First-principles data

Al4HfTiO10 in No. 38, -2.4% (001) biaxial strain by MACE-MPA-0+D3(BJ) (machine-learned potential) -> energy relative to the unstrained cell 14.19 meV/atom, mean in-plane stress, positive in tension -9.092 GPa
zinc-blende ZnS in F-43m, -2.4% biaxial strain in the (001) plane by LDA -> energy relative to the unstrained cell 7.187 meV/atom, mean in-plane stress, positive in tension -2.633 GPa
MoSe2, sheet, +1.2% uniaxial strain in its plane, at right angles to a shortest lattice vector by Stillinger-Weber (force field) -> energy relative to the unstrained cell 1.451 meV/atom, uniaxial stress, positive in tension 1.221 N/m
Ga2Al2P3As in No. 6, +2.4% (100) biaxial strain by PET-OMAD-S (machine-learned potential) -> energy relative to the unstrained cell 12.27 meV/atom, mean in-plane stress, positive in tension 3.779 GPa
Zr2Nb6C3N5 in P3m1, +3% biaxial strain in the (0001) plane by PBE (remark: doubtful) -> energy relative to the unstrained cell 24.18 meV/atom
Ti3V2Ge3 in No. 193, [0001] axis strained uniaxially by -0.8% by MACE-MPA-0 (machine-learned potential) -> energy relative to the unstrained cell 0.972 meV/atom, uniaxial stress, positive in tension -2.556 GPa
AlTaO4 in No. 12, -3% (001) biaxial strain, out-of-plane dimension fixed by SevenNet-0 (machine-learned potential) -> energy relative to the unstrained cell 31.32 meV/atom, mean in-plane stress, positive in tension -14.86 GPa
SnGeSi2O8 in No. 10, +0.75% (001) biaxial strain by rigid-ion Morse (force field) -> energy relative to the unstrained cell 1.487 meV/atom, mean in-plane stress, positive in tension 3.383 GPa
Sc2Nb2CN3 in No. 166, -3% (0001) biaxial strain by PET-MAD-S 1.6 (machine-learned potential) -> energy relative to the unstrained cell 29.20 meV/atom, mean in-plane stress, positive in tension -13.53 GPa
CaLa2S4 in No. 122, -1% (001) biaxial strain by SevenNet-0 (machine-learned potential) -> energy relative to the unstrained cell 1.834 meV/atom, mean in-plane stress, positive in tension -1.284 GPa
SnSi3Ge4 in No. 160, -2.4% (10-10) biaxial strain by SevenNet-0 (machine-learned potential) -> energy relative to the unstrained cell 8.003 meV/atom, mean in-plane stress, positive in tension -2.297 GPa
zinc blende ZnTe, -4.5% uniaxial deformation along [110], cell otherwise fixed by Stillinger-Weber (force field) -> energy relative to the unstrained cell 16.74 meV/atom, uniaxial stress, positive in tension -4.954 GPa